Nb2CrW2 [C2/m] | r²SCAN | density of states within about 0.4 eV of the Fermi level 0.595 states/eV per atom | energy of mixing from Cr3W2 and Nb3W2 in the C2/m structure 21.32 meV/atom
LaCu6Si2 [P4/mmm] | HSEsol | density of states within about 0.4 eV of the Fermi level 0.305 states/eV per atom
Sc$_{4}$P$_{3}$Te [P6$_{3}$/mmc] | MVS | density of states within about 0.4 eV of the Fermi level 0.252 states/eV per atom
Zr$_{2}$Ag [I4/mmm], In substituting for Ag, 11.1% In-doped | LDA | density of states within about 0.4 eV of the Fermi level 0.851 states/eV per atom
Sc$_{2}$Pd$_{9}$Te [P4/mmm] | r²SCAN | density of states within about 0.4 eV of the Fermi level 0.604 states/eV per atom
Ni$_{6}$In$_{2}$N [Fm-3m], Ge substituting for In, sublattice concentration 1/8 | PBEsol | density of states within about 0.4 eV of the Fermi level 0.635 states/eV per atom
YScAsSe [R3m] | PBEsol | density of states within about 0.4 eV of the Fermi level 0.457 states/eV per atom
Co$_{2}$Al$_{2}$Si [P-3m1], Cd substituting for Al, sublattice concentration 1/12 | mBEEF | density of states within about 0.4 eV of the Fermi level 0.590 states/eV per atom
CuTe2Se2 [P-1] | HSE06 | density of states within about 0.4 eV of the Fermi level 0.301 states/eV per atom
W$_{3}$VS$_{4}$Se$_{4}$ [P3m1], neutral vacancy on the W sublattice (next to 6 Se), 36 atoms per supercell | HSE06+D3(BJ) | density of states within about 0.4 eV of the Fermi level 0.194 states/eV per atom | spin polarisation near the Fermi level -4.92 % | net spin moment of the cell 3.823 μB | largest spin moment on one atom 1.132 μB
Ti$_{3}$Ta$_{2}$NbRu$_{6}$ [P-3m1] | HISS | density of states within about 0.4 eV of the Fermi level 0.529 states/eV per atom
Hf$_{3}$Zr$_{9}$Mo$_{3}$C$_{14}$F [Cm] | PBEsol | density of states within about 0.4 eV of the Fermi level 0.273 states/eV per atom